Task: estimate the DFT-r2SCAN result for CaMn3Al9 (C2/m).
Answer: shear modulus 66 GPa and Young's modulus 156 GPa